First-principles data

crystal & symmetry & system & measured & functional & remark & result \\
\hline
YNiAgZn & R3m & - & - & DFT (PBEsol) & - & formation energy -0.27 eV per atom \\
Pb$_{3}$SrO$_{4}$ & Cmmm & - & - & r2SCAN meta-GGA & doubtful: the gap is so narrow that the bands may be inverted & mean electron effective mass 0.10 electron masses \\
Ga$_{2}$Sc$_{2}$BN$_{5}$ & Imm2 & - & - & HSE06 hybrid DFT & - & calculated smallest direct gap 3.102 eV \\
Ta3AuZn2 & P4/mmm & - & - & HSE06 hybrid DFT & without LO-TO splitting & highest zone-center phonon frequency 232 cm⁻¹ \\
Ag$_{3}$NO$_{3}$Se & R3c & - & - & HSE06 hybrid DFT & - & formation energy -0.03 eV per atom \\
hcp Au & P63/mmc & +1% uniaxial strain along [11-20] & unstrained Au (phase not stated): band gap 0 eV (a metal, no gap) & HSE12s & - & calculated band gap 0.00 eV \\
RaTe$_{3}$ & P$\bar{4}$2$_{1}$m & - & - & mBEEF & doubtful & hole mass (harmonic mean over directions) 1.295 m_e \\
Mo$_{4}$IrPt$_{3}$ & Amm2 & - & - & vdW-DF-cx & doubtful: it includes the strain energy of another functional's geometry & formation energy -0.36 eV per atom \\
PdRuF$_{6}$ & R$\bar{3}$ & +1% biaxial strain in the (0001) plane, other dimensions held & - & DFT (PBEsol) & doubtful: two programs disagree under PBEsol & density of states within about 0.2 eV of the Fermi level 0.788 states/eV per atom; energy relative to the unstrained cell 0.551 meV/atom \\
Au2TiAl & Fm-3m & on the lattice of Zr2TiAl & - & SCAN+rVV10 & - & density of states within about 0.2 eV of the Fermi level 0.501 states/eV per atom; mean Fermi velocity 4.517 10⁵ m/s \\
ordered HgSe$_{0.75}$Te$_{0.25}$ & R3m & - & - & DFT (PBEsol) & - & shear modulus (Hill average) 13.88 GPa; Young's modulus (Hill average) 38.00 GPa; elastic constant C11 71.80 GPa; elastic constant C12 38.81 GPa; elastic constant C13 34.19 GPa; elastic constant C33 77.85 GPa \\
YInN$_{2}$ & Pmn2$_{1}$ & - & - & DFT (PBEsol) & doubtful & mean electronic relative permittivity 7.177; long-wavelength refractive index (mean over directions) 2.679 \\